1. Y2B5 (space group C2/c): DFT (r2SCAN) partial DOS of Y 4d states at EF per eV and Y atom 0.40, partial DOS of B 2p states at EF per eV and B atom 0.079
2. monoclinic Sc3Sn2Y2 (space group C2/m): DFT (r2SCAN) partial DOS of Y 4d states at EF per eV and Y atom 0.73, partial DOS of Sc 3d states at EF per eV and Sc atom 0.74, partial DOS of Sn 5s states at EF per eV and Sn atom 0.006, partial DOS of Sn 5p states at EF per eV and Sn atom 0.094
3. Ti4CrC5 (space group R-3m): DFT (r2SCAN) partial DOS of Ti 3d states at EF per eV and Ti atom 0.23, partial DOS of Cr 3d states at EF per eV and Cr atom 0.82, partial DOS of C 2p states at EF per eV and C atom 0.19
4. ZrTiCu2 (space group Fm-3m): DFT (r2SCAN) partial DOS of Zr 4d states at EF per eV and Zr atom 0.71, partial DOS of Ti 3d states at EF per eV and Ti atom 0.57, partial DOS of Cu 3d states at EF per eV and Cu atom 0.095
5. K2Zn3SnAs4 (space group Cm): r2SCAN+rVV10 partial DOS of Zn 3d states at EF per eV and Zn atom 0.001, partial DOS of Sn 5s states at EF per eV and Sn atom 0.006, partial DOS of Sn 5p states at EF per eV and Sn atom 0.002, partial DOS of As 4s states at EF per eV and As atom 0.001, partial DOS of As 4p states at EF per eV and As atom 0.024
6. Ca2IrAu (space group P4/mmm): DFT (r2SCAN) partial DOS of Ca 3d states at EF per eV and Ca atom 0.17, partial DOS of Ir 5d states at EF per eV and Ir atom 0.23, partial DOS of Au 5d states at EF per eV and Au atom 0.019
7. trigonal Al2Au2MgSc (space group P-3m1): DFT (r2SCAN) partial DOS of Sc 3d states at EF per eV and Sc atom 0.89, partial DOS of Au 5d states at EF per eV and Au atom 0.089, partial DOS of Al 3p states at EF per eV and Al atom 0.38
8. orthorhombic Cu2NiSe4Si (space group Fmm2): DFT (r2SCAN) partial DOS of Cu 3d states at EF per eV and Cu atom 0.081, partial DOS of Ni 3d states at EF per eV and Ni atom 0.93, partial DOS of Si 3p states at EF per eV and Si atom 0.041, partial DOS of Se 4p states at EF per eV and Se atom 0.097
9. orthorhombic Ba3Pt (space group Cmcm): r2SCAN+rVV10 partial DOS of Ba 5d states at EF per eV and Ba atom 0.65, partial DOS of Pt 5d states at EF per eV and Pt atom 0.083
10. monoclinic Ir3La8Rh2 (space group C2/m): DFT (r2SCAN) partial DOS of La 5d states at EF per eV and La atom 0.63, partial DOS of La 4f states at EF per eV and La atom 0.064, partial DOS of Rh 4d states at EF per eV and Rh atom 0.15, partial DOS of Ir 5d states at EF per eV and Ir atom 0.11
11. rhombohedral Ag6Br12Sb (space group R-3): r2SCAN+rVV10 partial DOS of Ag 4d states at EF per eV and Ag atom 0.33, partial DOS of Sb 5s states at EF per eV and Sb atom 0.17, partial DOS of Sb 5p states at EF per eV and Sb atom 0.017, partial DOS of Br 4p states at EF per eV and Br atom 0.37
12. CuAl2-type AgIn2: DFT (r2SCAN) partial DOS of Ag 4d states at EF per eV and Ag atom 0.054, partial DOS of In 5s states at EF per eV and In atom 0.10, partial DOS of In 5p states at EF per eV and In atom 0.39
13. Ca5Sb3 (space group P63/mcm): r2SCAN+rVV10 partial DOS of Ca 3d states at EF per eV and Ca atom 0.092, partial DOS of Sb 5s states at EF per eV and Sb atom 0.004, partial DOS of Sb 5p states at EF per eV and Sb atom 0.017
14. TiVSi2As2 (space group P4mm): DFT (r2SCAN) partial DOS of Ti 3d states at EF per eV and Ti atom 0.69, partial DOS of V 3d states at EF per eV and V atom 0.90, partial DOS of Si 3p states at EF per eV and Si atom 0.11, partial DOS of As 4s states at EF per eV and As atom 0.015, partial DOS of As 4p states at EF per eV and As atom 0.14
15. hexagonal InLa3Mg3Pd2 (space group P-62m): DFT (r2SCAN) partial DOS of La 5d states at EF per eV and La atom 0.88, partial DOS of La 4f states at EF per eV and La atom 0.11, partial DOS of Pd 4d states at EF per eV and Pd atom 0.11, partial DOS of In 5s states at EF per eV and In atom 0.013, partial DOS of In 5p states at EF per eV and In atom 0.33
16. C14 Laves phase Co2Nb: DFT (r2SCAN) partial DOS of Nb 4d states at EF per eV and Nb atom 0.98, partial DOS of Co 3d states at EF per eV and Co atom 1.17